Computed values

pentatantalum trisilicide (Ta$_{5}$Si$_{3}$) [#69], manganese-for-silicon substitution (MnSi) (10-fold site), 1 in 12 / DFT-HSE06 / density of states N(E) averaged over approximately E$_{F}$ ± 0.4 eV 0.256 states/eV per atom / near-E$_{F}$ spin polarization -7.29 % / net spin magnetic moment per cell 4.117 Bohr magnetons / maximum spin magnetic moment on a single atom 3.982 Bohr magnetons